r²SCAN ΔSCF on r²SCAN+rVV10 geometries gives a surface Hf atom (bonded to 6 O, and to Cl of the adsorbate; 1.3 Å below the adsorbate-free surface's top heavy atom; one of 3 alike) beside reacted SOCl2 (split into ClOS (on Hf and O) and Cl (on Hf)) on bare (-111) surface of monoclinic HfO2 (surface coverage 0.76 nm⁻²) (remark: its lab check passed, but had no case like this; its calibration, in a metal, may not carry over; other products may be lower; less sure for a transition metal in a compound) a core-level Hf 4f7/2 binding energy (from the vacuum level of the adsorbate-free surface, calibrated to one measured line) of 21.68 eV.